Computed values

Crystal; Symmetry; Theory; Modulus of rigidity [GPa]; E [GPa]
Mg2Au3Ga; P-3m1; PBE; 15; 43